Computed values

compound & space group & functional & strongest IR peak position [cm⁻¹] & intensity of the strongest IR band [km/mol] & infrared intensity sum [km/mol] & frequency of the highest polar LO mode [cm⁻¹] \\
\hline
3R-MoSeS & R3m & r2SCAN+rVV10 and r2SCAN & 353 & 41.5 & 68.8 & 441 \\
Ag₃RhF₆ & C2/m, no. 12 & r2SCAN & 506 & 512 & 1844 & 554 \\
MgFeGe2O6 & C2/c & r2SCAN+U and HSE06 & 741 & 907 & 5831 & 886 \\
Ag₂SbBS₄ & Pmn2₁, no. 31 & r2SCAN & 627 & 1166 & 3935 & 660 \\
Sr₃CaPtO₆ & R3̄c, no. 167 & r2SCAN & 403 & 1175 & 6260 & 612 \\
Cu2CdSiSe4 & I-42m & r2SCAN & 375 & 675 & 1477 & 421 \\
BaSrCa₂Sb₂O & I4mm, no. 107 & r2SCAN+rVV10 and r2SCAN & 274 & 1581 & 3324 & 342 \\
K₂AuAsS₄ & P2₁/m, no. 11 & r2SCAN+rVV10 and r2SCAN & 384 & 346 & 1481 & 469 \\
Sr₄Hf₃O₁₀ & I4/mmm, no. 139 & r2SCAN & 597 & 4878 & 17908 & 754 \\
blue vitriol (CuSO₄·5H₂O) & - & r2SCAN+rVV10 and HSE06 & 3315 & 3594 & 23108 & 3606 \\
In₂W₃O₁₂ & Pbcn, no. 60 & r2SCAN & 876 & 3067 & 11615 & 1027 \\
double perovskite Cs₂NaInF₆ & - & r2SCAN & 182 & 655 & 1691 & 465 \\
CeBr3 & P63/m & r2SCAN+U and HSE06 & 108 & 269 & 591 & 191 \\
Lu₃AlO₆ & R3̄, no. 148 & r2SCAN & 289 & 1461 & 7571 & 676 \\
Cd3Zn2TeSe4 & Imm2 & r2SCAN+rVV10 and r2SCAN & 177 & 309 & 1632 & 230 \\
AlVSbO₆ & P4₂nm, no. 102 & r2SCAN+U and HSE06 & 258 & 2197 & 11195 & 842 \\
Mg₅MnSe₆ & C2/m, no. 12 & r2SCAN and PBEsol+U & 183 & 1187 & 5356 & 320 \\
layered antiperovskite Na₄OI₂ & - & r2SCAN & 331 & 535 & 1411 & 424 \\
BaSnTeO₆ & P312, no. 149 & r2SCAN & 521 & 2372 & 5260 & 694 \\
La₂AgInS₅ & Cmc2₁, no. 36 & r2SCAN & 172 & 801 & 4368 & 342 \\
BaNd₂PtO₅ & P4/mbm, no. 127 & r2SCAN & 587 & 1545 & 7183 & 693 \\
CaAl2P2 & P63/mmc & r2SCAN & 361 & 1821 & 2805 & 424 \\
Ca₂LuRuO₆ & P2₁/c, no. 14 & r2SCAN and HSE06 & 520 & 1932 & 12414 & 745 \\
CsMnCl₃·2H₂O & Pcca, no. 54 & r2SCAN+U and HSE06 & 3505 & 1949 & 6966 & 3558 \\
LaOSe & Cmce, no. 64 & r2SCAN & 265 & 649 & 2046 & 487 \\
Bi₂S₆O₂₁ & P1̄, no. 2 & r2SCAN & 1260 & 2431 & 23704 & 1406 \\
BaAg₂SnF₈ & P2/m, no. 10 & r2SCAN & 547 & 299 & 2307 & 580 \\
GdMnGe₂O₇ & Cmme, no. 67 & r2SCAN+U and HSE06 & 731 & 1502 & 8337 & 862 \\
RbBe₂(BO₃)F₂ & R32, no. 155 & r2SCAN & 1305 & 2035 & 5538 & 1397 \\
pyrochlore Sm₂Tc₂O₇ & - & r2SCAN and HSE06 & 383 & 7130 & 13235 & 702 \\
Sb₂AsS₂ & C2/m, no. 12 & r2SCAN+rVV10 and r2SCAN & 109 & 986 & 2868 & 343 \\
kyanite (Al₂SiO₅) & - & r2SCAN & 938 & 556 & 6524 & 1095 \\